Computed values

Zr4O5N2 [No. 108] by DFT-r2SCAN -> Zr-projected mean phonon frequency 216 cm⁻¹, O-projected mean phonon frequency 444 cm⁻¹, N-projected mean phonon frequency 534 cm⁻¹
BaAlGeH [No. 156] by DFT-r2SCAN -> Ba-projected mean phonon frequency 90 cm⁻¹, Al-projected mean phonon frequency 270 cm⁻¹, Ge-projected mean phonon frequency 145 cm⁻¹, H-projected mean phonon frequency 1018 cm⁻¹
AlTaO4 [No. 60] by DFT-r2SCAN -> Al-projected mean phonon frequency 423 cm⁻¹, Ta-projected mean phonon frequency 179 cm⁻¹, O-projected mean phonon frequency 499 cm⁻¹
BiMnO3 [C2/c] by r²SCAN+U -> Bi-projected mean phonon frequency 99 cm⁻¹, Mn-projected mean phonon frequency 274 cm⁻¹, O-projected mean phonon frequency 374 cm⁻¹